Simulation summary

WBI2Cl4 in Pmm2 by r²SCAN+D4 → computed electronic band gap 1.61 eV
OsNb in Pm-3m by DFT (PBE) → computed electronic band gap 0.00 eV [measured: OsNb (phase not stated): band gap 0 eV (a metal, no gap)]
Mn3Be2Al in P-3m1 by DFT (r2SCAN) → computed electronic band gap 0.00 eV
Hg3AsO4I in Pc by HSE06+D3 → computed electronic band gap 2.28 eV